DFT results

* LuMg2O6Ta (space group R3): a calculation of effective masses (r2SCAN on HSE06's structure, without spin-orbit coupling) lowest hole effective mass in any crystal direction 2.97 m0, maximum eigenvalue of the hole effective-mass tensor 3.27 m0, VB1–VB2 splitting at the VBM 0.22 eV, smallest splitting between the lowest and next conduction bands near the conduction band minimum 0.01 eV, minimum splitting between the top two valence bands near the VBM 0.00 eV
* calcium thiocyanate (space group P-421m): HSE06 hybrid DFT calculated min. direct gap 4.39 eV
* Ag3BH4Rb2 (space group P3): r2SCAN+rVV10, for the best-conducting or the mean polarisation photon energy at which the imaginary part of the interband dielectric function reaches 1 (highest-conductivity polarization or polarization average) 0.45 eV, lowest plasmon energy (best-conducting or mean polarization) 2.98 eV
* CaGeP2S6 (space group P21): a learned potential, harmonic, on a structure that the potential relaxed and DFT didn't lowest Γ-point optical phonon frequency from a machine-learned potential (negative if imaginary) 55 1/cm, MLIP highest zone-center phonon frequency without the non-analytical correction 641 1/cm, lowest phonon frequency at cell-doubling wavevectors from a machine-learning potential (negative if imaginary) 38 1/cm, MLIP minimum phonon frequency ω_min (negative if imaginary, otherwise 0) 0 1/cm, upper limit of the phonon spectrum predicted by an ML potential 648 1/cm, mean phonon frequency ⟨ω⟩ (MLIP) 257 1/cm